Relaxed structures from a DFT study of these cases:
- H2 adsorbed on a full inhibitor layer of acetic acid (bound by AcOH → C2H3O2* + ½ H2; 5.2 per nm²) on bare cubic TaN(100), distorted
- the reaction C2H3O2* + H2 → AcOH + H* at a full inhibitor layer of acetic acid (bound by AcOH → C2H3O2* + ½ H2; 5.2 per nm²) on bare cubic TaN(100), distorted

They can include metastable forms and reference structures, such as a clean host or a free molecule. Learned potentials proposed many of the starting structures, and made any amorphous part.

A slab (C16H26N48O16Ta48), relaxed in r2SCAN+rVV10 with the first 32 atoms held:
154
Lattice="12.4087 0 0 0 12.4087 0 0 0 25" pbc="T T F"
N 0 0 6
N 3.102 0 6
N 6.204 0 6
N 9.306 0 6
Ta 1.551 1.551 6
Ta 4.653 1.551 6
Ta 7.755 1.551 6
Ta 10.858 1.551 6
N 0 3.102 6
N 3.102 3.102 6
N 6.204 3.102 6
N 9.306 3.102 6
Ta 1.551 4.653 6
Ta 4.653 4.653 6
Ta 7.755 4.653 6
Ta 10.858 4.653 6
N 0 6.204 6
N 3.102 6.204 6
N 6.204 6.204 6
N 9.306 6.204 6
Ta 1.551 7.755 6
Ta 4.653 7.755 6
Ta 7.755 7.755 6
Ta 10.858 7.755 6
N 0 9.306 6
N 3.102 9.306 6
N 6.204 9.306 6
N 9.306 9.306 6
Ta 1.551 10.858 6
Ta 4.653 10.858 6
Ta 7.755 10.858 6
Ta 10.858 10.858 6
Ta 2.925 0.001 8.129
Ta 9.134 -0.001 8.129
N 4.652 1.371 8.077
N 10.857 1.374 8.081
N 1.537 1.729 8.081
N 7.742 1.727 8.079
Ta 3.263 3.102 8.13
Ta 9.465 3.101 8.128
N 1.538 4.473 8.078
N 7.742 4.475 8.077
N 4.652 4.833 8.077
N 10.858 4.829 8.078
Ta 2.926 6.205 8.131
Ta 9.134 6.203 8.128
N 4.653 7.575 8.076
N 10.858 7.578 8.077
N 1.537 7.935 8.077
N 7.742 7.931 8.078
Ta 3.263 9.306 8.13
Ta 9.466 9.306 8.128
N 1.538 10.679 8.082
N 7.742 10.68 8.078
N 4.652 11.037 8.078
N 10.857 11.034 8.081
Ta 0.142 0 8.284
Ta 6.347 -0.001 8.284
Ta 6.045 3.101 8.276
Ta 12.252 3.101 8.285
Ta 0.145 6.204 8.276
Ta 6.348 6.203 8.282
Ta 6.045 9.306 8.276
Ta 12.252 9.308 8.284
N 9.335 -0.001 10.302
Ta 1.474 1.464 10.299
Ta 7.677 1.459 10.297
Ta 4.703 1.637 10.294
Ta 10.907 1.641 10.3
N 3.048 3.1 10.301
N 9.25 3.102 10.296
Ta 4.702 4.566 10.293
Ta 10.909 4.565 10.295
Ta 1.476 4.735 10.296
Ta 7.68 4.742 10.295
N 3.13 6.202 10.301
N 9.337 6.204 10.299
Ta 1.477 7.67 10.295
Ta 7.678 7.664 10.296
Ta 4.702 7.837 10.293
Ta 10.908 7.843 10.295
N 3.048 9.305 10.301
N 9.25 9.305 10.296
Ta 4.703 10.766 10.295
Ta 10.908 10.767 10.3
Ta 1.472 10.942 10.299
Ta 7.679 10.948 10.297
N 3.131 12.406 10.295
N 12.269 0 10.522
N 0.109 3.1 10.521
N 6.316 3.102 10.507
N 6.064 6.202 10.512
N 12.273 6.204 10.508
N 0.109 9.305 10.521
N 6.316 9.304 10.507
N 6.061 12.406 10.513
O 1.636 1.127 12.392
O 7.779 1.126 12.396
O 4.598 1.976 12.395
O 10.762 1.984 12.396
O 4.594 4.233 12.389
O 10.772 4.24 12.389
O 1.591 5.074 12.391
O 7.789 5.075 12.393
O 1.593 7.331 12.391
O 7.787 7.331 12.393
O 4.594 8.17 12.388
O 10.772 8.168 12.388
O 4.598 10.427 12.396
O 10.763 10.423 12.396
O 1.635 11.279 12.392
O 7.78 11.279 12.395
C 4.536 3.106 12.966
C 10.668 3.114 12.963
C 1.663 6.203 12.964
C 7.848 6.203 12.968
C 4.536 9.297 12.966
C 10.668 9.293 12.963
C 1.78 12.407 12.953
C 7.825 12.407 12.972
H 11.516 -0.001 14.026
C 10.346 3.125 14.425
C 1.901 6.203 14.443
C 10.346 9.283 14.425
C 2.227 12.407 14.382
H 3.321 12.407 14.363
C 4.329 3.117 14.45
H 9.255 3.121 14.509
C 8.057 6.203 14.451
C 4.328 9.285 14.45
H 9.255 9.286 14.508
C 7.991 12.407 14.461
H 3.251 3.161 14.628
H 2.984 6.203 14.596
H 9.137 6.202 14.627
H 3.25 9.242 14.627
H 11.749 -0.001 14.734
H 9.063 12.406 14.674
H 1.888 0.897 14.893
H 7.556 0.896 14.895
H 4.717 2.207 14.903
H 10.733 2.233 14.913
H 4.784 4.002 14.892
H 10.725 4.03 14.895
H 1.489 5.305 14.899
H 7.637 5.305 14.899
H 1.489 7.101 14.899
H 7.637 7.101 14.899
H 4.782 8.4 14.891
H 10.724 8.378 14.895
H 4.716 10.195 14.903
H 10.731 10.174 14.913
H 1.888 11.509 14.893
H 7.554 11.509 14.894

A slab (C16H24N48O16Ta48), relaxed in r2SCAN+rVV10 with the first 32 atoms held:
152
Lattice="12.4087 0 0 0 12.4087 0 0 0 25" pbc="T T F"
N 0 0 6
N 3.102 0 6
N 6.204 0 6
N 9.306 0 6
Ta 1.551 1.551 6
Ta 4.653 1.551 6
Ta 7.755 1.551 6
Ta 10.858 1.551 6
N 0 3.102 6
N 3.102 3.102 6
N 6.204 3.102 6
N 9.306 3.102 6
Ta 1.551 4.653 6
Ta 4.653 4.653 6
Ta 7.755 4.653 6
Ta 10.858 4.653 6
N 0 6.204 6
N 3.102 6.204 6
N 6.204 6.204 6
N 9.306 6.204 6
Ta 1.551 7.755 6
Ta 4.653 7.755 6
Ta 7.755 7.755 6
Ta 10.858 7.755 6
N 0 9.306 6
N 3.102 9.306 6
N 6.204 9.306 6
N 9.306 9.306 6
Ta 1.551 10.858 6
Ta 4.653 10.858 6
Ta 7.755 10.858 6
Ta 10.858 10.858 6
Ta 2.926 0.001 8.131
N 4.654 1.37 8.078
N 10.858 1.374 8.078
N 1.538 1.731 8.077
N 7.743 1.726 8.079
Ta 3.265 3.101 8.13
Ta 9.466 3.101 8.129
N 1.54 4.473 8.077
N 7.743 4.476 8.078
N 4.653 4.833 8.078
N 10.858 4.83 8.079
Ta 2.926 6.205 8.131
Ta 9.135 6.203 8.129
N 4.654 7.575 8.078
N 10.858 7.578 8.078
N 1.538 7.935 8.077
N 7.743 7.931 8.079
Ta 3.265 9.306 8.13
Ta 9.466 9.306 8.129
N 1.54 10.678 8.078
N 7.743 10.68 8.078
N 4.653 11.037 8.078
N 10.858 11.034 8.079
Ta 9.135 12.407 8.129
Ta 0.145 -0.001 8.277
Ta 6.348 -0.001 8.284
Ta 6.046 3.101 8.277
Ta 12.252 3.102 8.284
Ta 0.145 6.204 8.277
Ta 6.348 6.203 8.284
Ta 6.046 9.306 8.277
Ta 12.252 9.306 8.283
N 9.338 -0.001 10.3
Ta 1.478 1.465 10.295
Ta 7.679 1.459 10.298
Ta 4.704 1.633 10.295
Ta 10.908 1.641 10.297
N 3.049 3.1 10.301
N 9.251 3.101 10.299
Ta 4.703 4.565 10.295
Ta 10.909 4.564 10.297
Ta 1.476 4.736 10.295
Ta 7.681 4.742 10.297
N 3.132 6.202 10.302
N 9.338 6.204 10.3
Ta 1.478 7.669 10.294
Ta 7.679 7.664 10.297
Ta 4.703 7.838 10.295
Ta 10.909 7.845 10.296
N 3.049 9.305 10.3
N 9.251 9.305 10.299
Ta 4.703 10.77 10.295
Ta 10.91 10.768 10.297
Ta 1.476 10.94 10.295
Ta 7.681 10.946 10.297
N 3.132 12.406 10.301
N 12.273 0 10.508
N 0.111 3.1 10.517
N 6.316 3.101 10.508
N 6.065 6.201 10.516
N 12.273 6.204 10.508
N 0.112 9.305 10.516
N 6.316 9.305 10.509
N 6.065 12.405 10.515
O 1.593 1.127 12.391
O 7.797 1.126 12.394
O 4.588 1.971 12.392
O 10.788 1.973 12.394
O 4.588 4.228 12.392
O 10.789 4.23 12.394
O 1.591 5.074 12.392
O 7.799 5.075 12.394
O 1.592 7.331 12.391
O 7.798 7.331 12.394
O 4.586 8.175 12.391
O 10.791 8.178 12.393
O 4.585 10.433 12.392
O 10.791 10.435 12.394
O 1.592 11.279 12.392
O 7.798 11.279 12.394
C 1.665 -0.001 12.964
C 4.517 3.099 12.965
C 10.717 3.102 12.967
C 1.663 6.203 12.964
C 7.87 6.203 12.967
C 4.513 9.304 12.964
C 10.722 9.306 12.967
C 7.868 12.407 12.967
C 1.91 -0.001 14.443
C 4.276 3.099 14.443
C 10.476 3.102 14.445
C 1.906 6.203 14.443
C 8.112 6.202 14.446
C 4.269 9.303 14.443
C 10.484 9.307 14.446
C 8.109 12.406 14.446
H 3.192 3.098 14.594
H 9.393 3.114 14.597
H 2.99 6.206 14.591
H 9.196 6.189 14.596
H 3.185 9.303 14.591
H 9.401 9.317 14.598
H 2.994 12.407 14.59
H 9.193 12.398 14.597
H 1.501 0.898 14.9
H 7.705 0.899 14.902
H 4.687 2.201 14.9
H 10.877 2.199 14.901
H 4.685 3.998 14.9
H 10.897 3.995 14.903
H 1.499 5.303 14.9
H 7.691 5.309 14.904
H 1.493 7.1 14.9
H 7.712 7.106 14.902
H 4.679 8.405 14.9
H 10.887 8.404 14.901
H 4.678 10.201 14.9
H 10.904 10.2 14.903
H 1.5 11.51 14.901
H 7.692 11.511 14.903

A slab (C14H22N48O14Ta48), relaxed in r2SCAN+rVV10 with the first 32 atoms held:
146
Lattice="12.4087 0 0 0 12.4087 0 0 0 25" pbc="T T F"
N 0 0 6
N 3.102 0 6
N 6.204 0 6
N 9.306 0 6
Ta 1.551 1.551 6
Ta 4.653 1.551 6
Ta 7.755 1.551 6
Ta 10.858 1.551 6
N 0 3.102 6
N 3.102 3.102 6
N 6.204 3.102 6
N 9.306 3.102 6
Ta 1.551 4.653 6
Ta 4.653 4.653 6
Ta 7.755 4.653 6
Ta 10.858 4.653 6
N 0 6.204 6
N 3.102 6.204 6
N 6.204 6.204 6
N 9.306 6.204 6
Ta 1.551 7.755 6
Ta 4.653 7.755 6
Ta 7.755 7.755 6
Ta 10.858 7.755 6
N 0 9.306 6
N 3.102 9.306 6
N 6.204 9.306 6
N 9.306 9.306 6
Ta 1.551 10.858 6
Ta 4.653 10.858 6
Ta 7.755 10.858 6
Ta 10.858 10.858 6
N 7.743 10.683 8.049
Ta 2.939 0 8.132
N 4.669 1.37 8.087
N 10.872 1.369 8.086
N 1.546 1.728 8.076
N 7.771 1.722 8.095
Ta 3.275 3.095 8.126
Ta 9.499 3.108 8.121
N 1.556 4.478 8.081
N 7.763 4.467 8.082
N 4.657 4.831 8.079
N 10.873 4.837 8.072
Ta 2.939 6.21 8.13
Ta 9.142 6.202 8.131
N 4.666 7.58 8.081
N 10.858 7.585 8.08
N 1.554 7.938 8.077
N 7.758 7.931 8.076
Ta 3.278 9.312 8.129
Ta 9.47 9.327 8.131
N 1.55 10.679 8.076
N 4.665 11.039 8.082
N 10.884 11.04 8.078
Ta 9.155 12.384 8.152
Ta 0.161 -0.001 8.286
Ta 6.053 3.115 8.265
Ta 12.266 3.102 8.276
Ta 0.157 6.21 8.276
Ta 6.361 6.2 8.276
Ta 6.066 9.315 8.28
Ta 12.265 9.305 8.28
Ta 6.35 12.389 8.286
Ta 7.715 1.486 10.178
Ta 1.51 1.455 10.298
Ta 4.749 1.606 10.298
Ta 10.923 1.627 10.304
N 3.076 3.088 10.289
N 9.271 3.097 10.307
Ta 4.728 4.543 10.299
Ta 10.926 4.56 10.293
Ta 1.488 4.744 10.294
Ta 7.696 4.716 10.293
N 3.152 6.192 10.295
N 9.351 6.193 10.296
Ta 1.494 7.658 10.294
Ta 7.699 7.653 10.297
Ta 4.725 7.845 10.296
Ta 10.925 7.847 10.299
N 3.074 9.306 10.293
N 9.273 9.286 10.31
Ta 4.736 10.776 10.31
Ta 10.925 10.773 10.31
Ta 1.506 10.944 10.298
N 3.173 12.403 10.307
N 9.322 0.012 10.377
Ta 7.725 10.879 10.376
N 0.137 3.088 10.5
N 6.344 3.08 10.53
N 6.086 6.19 10.506
N 12.283 6.204 10.505
N 0.137 9.31 10.504
N 6.33 9.285 10.512
N 12.294 12.406 10.514
N 6.179 0.002 10.575
H 7.786 10.94 12.162
O 1.615 1.124 12.396
O 4.595 1.953 12.394
O 10.844 1.978 12.397
O 4.595 4.209 12.39
O 10.856 4.233 12.392
O 1.601 5.07 12.393
O 7.822 5.053 12.388
O 1.608 7.326 12.389
O 7.818 7.309 12.388
O 4.603 8.17 12.39
O 10.814 8.172 12.393
O 4.591 10.426 12.393
O 10.835 10.427 12.391
O 1.616 11.277 12.391
C 4.502 3.081 12.963
C 10.873 3.107 12.973
C 1.674 6.2 12.966
C 7.899 6.182 12.961
C 4.527 9.299 12.966
C 10.751 9.303 12.968
C 1.677 12.403 12.969
C 4.206 3.084 14.431
C 1.91 6.205 14.444
C 8.163 6.188 14.435
C 4.293 9.299 14.445
C 10.506 9.311 14.444
H 3.117 3.078 14.538
C 10.976 3.108 14.468
C 1.891 12.395 14.451
H 2.993 6.195 14.599
H 9.243 6.303 14.567
H 9.422 9.304 14.589
H 3.211 9.352 14.602
H 2.971 12.378 14.623
H 12.04 3.145 14.719
H 1.482 0.887 14.905
H 4.604 2.189 14.906
H 10.555 2.195 14.883
H 4.594 3.985 14.901
H 10.497 3.991 14.886
H 1.489 5.314 14.906
H 7.851 5.25 14.889
H 7.675 7.039 14.907
H 1.507 7.109 14.895
H 4.664 8.381 14.894
H 10.924 8.421 14.909
H 4.75 10.174 14.902
H 10.903 10.219 14.893
H 1.458 11.502 14.896
